First-principles data

[r2SCAN] nickel manganese molybdenum nitride NiMn₃Mo₂N₆ in R3̄m, no. 166: density = 7.26 g/cm³, energy above competing phases = 19 meV/atom, cohesive energy = 5.04 eV/atom, states at Fermi level = 0.13 per eV per atom
[r2SCAN] ordered Mg₀.₂₅Zn₀.₇₅O in P4̄3m, no. 215: electronic permittivity by r2SCAN = 3.86
[r2SCAN] NaCu₃HfSnO₆ in C2, no. 5: density = 6.25 g/cm³, cohesive energy = 5.10 eV/atom
[G₀W₀@r2SCAN] Sr3Nb2O8 in R-3m: theoretical band gap by G0W0 = 6.50 eV
[HSE06] cesium sodium phosphide CsNa₂P₁₁ in P2₁, no. 4: theoretical band gap = 2.53 eV
[HSE06] barium beryllium zirconium oxide Ba₂Be₂ZrO₆ in C2/m, no. 12: theoretical band gap = 5.95 eV
[r2SCAN+rVV10] lithium phosphide LiP₃ in P3₁12, no. 151: shear modulus = 15 GPa, Young's modulus = 38 GPa
[r2SCAN] Ba4Nb2O9 in P2/c, (021) surface: surface energy = 0.66 J/m2